First-principles data

Within ωB97M-V/SMD//B3LYP-D4, the wet-etch step in which aqueous OH⁻ breaks the Si-H bond in silicon native oxide (modeled as the cluster Si(OSiH3)2(SiH3)-H) (3 further explicit waters, etchant at 1 mol/L, associative path) (remark: this method missed its lab check) is found to have a ΔG_RC relative to isolated reactants (T = 25 °C) of 36.0 kJ mol⁻¹, a Gibbs free energy of the first transition state (Si-O bond formation and H transfer) relative to the separated reactants at 25 °C of 37.0 kJ mol⁻¹, a G(adduct intermediate) − G(separated reactants) at 25 °C of -6.6 kJ mol⁻¹, a Gibbs free energy of TS2 (Si–H cleavage and 2 H transfers) relative to the separated reactants at 25 °C of 28.1 kJ mol⁻¹ and a ΔG(separated reactants → product complex) at 25 °C of -111.7 kJ mol⁻¹.

Within CCSD(T)//ωB97X-D3(BJ), the gas-phase dissociative electron attachment e⁻ + SiH2MeCl → SiH2Cl + CH3⁻ (remark: not checked against measurements) is found to have a thermochemical threshold E_th(0 K) of 3.82 eV.

Within r²SCAN, an O atom (bonded to 2 In, 1 Ga and 1 Zn; 3.04 Å from the defect) at an O vacancy holding one H (charge +1; as H on metal; the missing O was bonded to 1 Ga and 2 Zn; nearest metals Ga at 1.7 Å, Zn at 2.0 Å, Ga at 3.0 Å, Zn at 3.1 Å and Ga at 3.7 Å) in InGaZnO4 (amorphous, low density, 5.53 g/cm³) (remark: not checked against measurements; a learned potential made the glass; without the cell's charged background, about 0.2 eV higher per unit of positive charge; with the core hole its sign may differ) is found to have an initial-state O 1s core-level shift (CLS) from the mean O binding energy in the defect-free film of 0.39 eV and a ΔE_B(O 1s, initial state) with respect to the same site in the defect-free cell of 0.16 eV.

a single Cu-for-Rh substitution 3.3 Å deep in Si-terminated RhSi(011) (MnP prototype) (axes b < a < c) was studied in RPBE on rescaled rev-vdW-DF2 geometries (remark: the same calculation in rev-vdW-DF2 missed its lab check on pure metals), where its substitutional energy of Cu at the Rh site (μ_Cu and μ_Rh from the pure solids) equals 1.47 eV.